DFT results

[PBE0-D3(BJ)//ωB97X-D3(BJ)] reactant complex of the gas-phase ligand exchange Hf(N(CH3)2)4 + Al(CH3)3 → Hf(N(CH3)2)3(CH3) + Al(N(CH3)2)(CH3)2, S = 0 (remark: not checked against measurements): relative enthalpy ΔH at 298 K (isolated reactants taken as zero) = -114.5 kJ/mol
[RPBE on r2SCAN geometries] Ti3SiC2 [P6_3/mmc, no. 194], osmium atom occupying a silicon lattice site (OsSi) (remark: not checked against measurements): solution energy of Os relative to bulk Os and bulk Si = 1.23 eV
[r2SCAN+rVV10] amorphous InGaZnO4 with 6.9 OH per nm², reaction O-H* + O-TaCl4* → (O)2TaCl3* + HCl (later ligand exchange; following O-H* + TaCl5 → O-TaCl4* + HCl; the grafted Ta is bonded to one O and one OH of the surface), 1.16 nm² cell (remark: not checked against measurements; one patch of a glass that a learned potential made): ΔE_rxn (to separated products) = 0.95 eV, E_adsorbed products − E_reactants, before desorption = 0.72 eV, energy required to desorb the gaseous product = 0.23 eV
[PBEsol + non-self-consistent spin-orbit coupling on rescaled r2SCAN geometries] TaC [Fm-3m, no. 225], free-standing (100) slab, 1.34 nm thick,, 6-layer slab: g(EF), electronic density of states per atom at the Fermi level = 0.267 states/(eV atom)